Simulation summary

| Crystal | System | Method | WF [eV] |
|---|---|---|---|
| Ta4NbC5 | (100) thin film, t_film ≈ 9 Å, surface ∥ parent {211}_cubic, outermost Ta → W | PBEsol | 4.5 |
| Hf3S5Te | Sb-for-Te substitution in a sheet, substitution level 1/4 | PBE | 5.6 |